Calculated properties

| formula | space group | functional | result |
|---|---|---|---|
| CuC₁₀N₃H₉Cl₂ | C2 | r2SCAN+rVV10 | mean combined spin moment of each Cu atom and the polarization it induces 1 μB |
| CaAg3Rh4O12 | Im-3 | r2SCAN | mean combined spin moment of each Rh atom and the polarization it induces 0.22 μB |
| CsK₂PtO₂ (cesium potassium platinum oxide) | Pnnm | r2SCAN+rVV10 | mean combined spin moment of each Pt atom and the polarization it induces 1 μB |
| CaLa₂RuO₆ (calcium lanthanum ruthenium oxide) | P2₁/c | r2SCAN | mean combined spin moment of each Ru atom and the polarization it induces 2 μB |
| CoCrTeO₆ | P3̄1c | r2SCAN | mean combined spin moment of each Co atom and the polarization it induces 3.24 μB; mean combined spin moment of each Cr atom and the polarization it induces 2.24 μB |
| Ca₂Co₂Ga₃ intermetallic | C2/m | r2SCAN | mean combined spin moment of each Co atom and the polarization it induces 0.81 μB |
| Rb2CuVBr6 | P-3m1 | r2SCAN | mean combined spin moment of each V atom and the polarization it induces 2 μB |
| Sc2CoGaC | P4/mmm | r2SCAN | mean combined spin moment of each Co atom and the polarization it induces 1.9 μB |
| Mg₂MnGaN₄ (magnesium manganese gallium nitride) | Pmn2₁ | r2SCAN | mean combined spin moment of each Mn atom and the polarization it induces 2 μB |
| LaV(PO₄)₂ | C2 | r2SCAN+U | mean combined spin moment of each V atom and the polarization it induces 2 μB |
| Rb₂TaCl₄F₂ | C2/m | r2SCAN+rVV10 | mean combined spin moment of each Ta atom and the polarization it induces 1 μB |
| Sr₂FeHfO₆ (strontium iron hafnium oxide) | Fm3̄m | r2SCAN | mean combined spin moment of each Fe atom and the polarization it induces 3.97 μB |
| Cs₃NaCd₂F₉ (cesium sodium cadmium fluoride) | P3̄m1 | r2SCAN | mean combined spin moment of each Cd atom and the polarization it induces 0.17 μB |
| LaGdO₂I₂ | P4mm | r2SCAN+rVV10 | mean combined spin moment of each Gd atom and the polarization it induces 7 μB |
| Rb₂Zn₃RuF₁₂ (rubidium zinc ruthenium fluoride) | R3̄m | r2SCAN | mean combined spin moment of each Ru atom and the polarization it induces 2 μB |
| K₂VBr₄F₂ | I4/mmm | r2SCAN+U+rVV10 | mean combined spin moment of each V atom and the polarization it induces 1 μB |